Simulation summary

[CHGNet 0.3.0 (machine-learned potential)] tetragonal La2FeTiO6 (P4/mmm, tetragonal): elastic constant C44 = 49.37 GPa, Poisson's ratio (Voigt–Reuss–Hill average) = 0.341, v_L (polycrystal) = 6.157 km s⁻¹, polycrystalline shear wave velocity = 3.026 km s⁻¹, Θ_D (elastic) = 436.9 K
[PET-OMat-S (machine-learned potential)] tetragonal RbNaCuBr4 (I-4m2, tetragonal): elastic constant C44 = 3.60 GPa, Poisson's ratio (Voigt–Reuss–Hill average) = 0.299, v_L (polycrystal) = 2.414 km s⁻¹, polycrystalline shear wave velocity = 1.293 km s⁻¹, Θ_D (elastic) = 127.7 K
[r2SCAN+rVV10] trigonal Ge2SbInS5 (P3m1, trigonal): elastic constant C44 = 18.82 GPa, Poisson's ratio (Voigt–Reuss–Hill average) = 0.291
[PET-OMat-S (machine-learned potential)] trigonal NiCuSnBi (P3m1, trigonal): elastic constant C44 = 42.58 GPa, Poisson's ratio (Voigt–Reuss–Hill average) = 0.315, v_L (polycrystal) = 3.682 km s⁻¹, polycrystalline shear wave velocity = 1.913 km s⁻¹, Θ_D (elastic) = 236.9 K
[DFT (PBE)] tetragonal CdSnN2 (P-4m2, tetragonal), at the lattice parameters of ZnSnN2 (remark: doubtful): elastic constant C44 = 46.12 GPa, Poisson's ratio (Voigt–Reuss–Hill average) = 0.433, v_L (polycrystal) = 5.805 km s⁻¹, polycrystalline shear wave velocity = 1.996 km s⁻¹, Θ_D (elastic) = 280.9 K
[PET-OMat-S (machine-learned potential)] trigonal In2AlP2As (P3m1, trigonal): elastic constant C44 = 28.46 GPa, Poisson's ratio (Voigt–Reuss–Hill average) = 0.276, Vickers hardness (empirical model) = 4.802 GPa, v_L (polycrystal) = 4.897 km s⁻¹, polycrystalline shear wave velocity = 2.725 km s⁻¹, Θ_D (elastic) = 307.2 K
[SevenNet-l3i5 (machine-learned potential)] rhombohedral Bi2ScAlO6 (R3, rhombohedral): elastic constant C44 = 48.72 GPa, Poisson's ratio (Voigt–Reuss–Hill average) = 0.281, v_L (polycrystal) = 4.843 km s⁻¹, polycrystalline shear wave velocity = 2.674 km s⁻¹, Θ_D (elastic) = 380.7 K
[PET-OMat-S (machine-learned potential)] SnSi4CGe4 (R3m): elastic constant C44 = 37.78 GPa, Poisson's ratio (Voigt–Reuss–Hill average) = 0.282, Vickers hardness (empirical model) = 5.443 GPa, v_L (polycrystal) = 5.281 km s⁻¹, polycrystalline shear wave velocity = 2.910 km s⁻¹, Θ_D (elastic) = 351.0 K
[MACE-MPA-0 (machine-learned potential)] ZnNiBi2 (P-3m1): elastic constant C44 = 35.57 GPa, Poisson's ratio (Voigt–Reuss–Hill average) = 0.305, v_L (polycrystal) = 3.146 km s⁻¹, polycrystalline shear wave velocity = 1.666 km s⁻¹, Θ_D (elastic) = 196.5 K
[CHGNet 0.3.0 (machine-learned potential)] rhombohedral HfGeO4 (R-3m, rhombohedral): elastic constant C44 = 155.8 GPa, Poisson's ratio (Voigt–Reuss–Hill average) = 0.384, v_L (polycrystal) = 6.032 km s⁻¹, polycrystalline shear wave velocity = 2.618 km s⁻¹, Θ_D (elastic) = 405.9 K
[EAM (force field)] rhombohedral Fe5Co3Pt2 (R-3m, rhombohedral): elastic constant C44 = 65.77 GPa
[MACE-MPA-0 (machine-learned potential)] trigonal BeMg2S2Se (P3m1, trigonal): elastic constant C44 = 9.43 GPa, Poisson's ratio (Voigt–Reuss–Hill average) = 0.377, v_L (polycrystal) = 5.401 km s⁻¹, polycrystalline shear wave velocity = 2.403 km s⁻¹, Θ_D (elastic) = 289.8 K